First-principles data

## InGaAl2P2Sb2 [#3], +1.2% biaxial strain in the (001) plane
r2SCAN results
lowest zone-center optical phonon frequency (negative if imaginary): 62.31 cm-1

## LuCo4Au [#216]
PBEsol results
lowest zone-center optical phonon frequency (negative if imaginary): 108.3 cm-1

## MoGaO4 [#65]
LDA results
lowest zone-center optical phonon frequency (negative if imaginary): 97.26 cm-1

## FeCo2Ga [Fm-3m], +1.5% uniaxial strain along [111]
HSE06 results
lowest zone-center optical phonon frequency (negative if imaginary): 188.2 cm-1

## ZrWCoSi2 [I-4m2]
PBEsol results
lowest zone-center optical phonon frequency (negative if imaginary): 101.3 cm-1

## SrCuSbF [#129]
r2SCAN results
lowest zone-center optical phonon frequency (negative if imaginary): 67.47 cm-1

## RhPt5 [#65]
MACE-MPA-0 (machine-learned potential) results
lowest zone-center optical phonon frequency (negative if imaginary): 94.90 cm-1

## trimanganese silicide [#221]
r2SCAN results
lowest zone-center optical phonon frequency (negative if imaginary): 255.2 cm-1